{"formula": "Zr10Ga6C", "sg": "P-31m, #162", "case": "neutral interstitial B (B_i), vs. pure elements, 34 atoms/cell", "xc": "SevenNet-0 (machine-learned potential)", "defect formation enthalpy ΔH_f [eV]": -0.9}
{"formula": "Ba3Zr2TaO9", "sg": "P-3m1, #164", "case": "neutral Zr on the Ba site (Zr_Ba) (site 2 of 2), vs. pure elements, 30 atoms/cell", "xc": "MACE-MPA-0 (machine-learned potential)", "defect formation enthalpy ΔH_f [eV]": 3.3}
{"formula": "CuV2O6", "sg": "P-1, #2", "case": "(110) surface, 6.4 Å slab", "xc": "GGA-PBEsol", "largest on-site spin moment [μB]": 0.557}
{"formula": "tetragonal YC2", "sg": "I4/mmm", "case": "O substituting for C, 1 in 16", "xc": "GGA-PBEsol", "electronic DOS in a window of about ±0.4 eV centered on the Fermi energy [states/eV per atom]": 0.260}